Computed values

## orthorhombic Fe2BiSbO8 (Immm, no. 71), +0.8% uniaxial deformation along [100]
r²SCAN results
magnetization M: 0.00 μB/atom

## L12 CrNi3 (Pm-3m)
HSEsol results
magnetization M: 0.61 μB/atom

## hexagonal GdNiAs (P63/mmc, no. 194), using the LaNiAs cell parameters
PBEsol+U results
magnetization M: 2.40 μB/atom

## Mn2InGa2 (Cmmm)
r²SCAN results
remark: not the ground state
magnetization M: 1.47 μB/atom

## eta-manganese(II) nitride, (001) plane strained biaxially by -1.5%
r²SCAN results
magnetization M: 0.00 μB/atom

## cubic In2MnZnF6 (Fm-3m, no. 225)
PBEsol+U results
magnetization M: 0.50 μB/atom

## orthorhombic CeNiGe3 (Fmm2, no. 42)
PBEsol+SOC results
magnetization M: 0.12 μB/atom

## rhombohedral lanthanum ferrite
DFT-LDA results
magnetization M: 0.66 μB/atom
experimental value: LaFeO3 (orthorhombic perovskite, Pnma): saturation moment per atom = 0.0088 μB (single crystal, in a saturating field, weak ferromagnetic moment of canted antiferromagnet)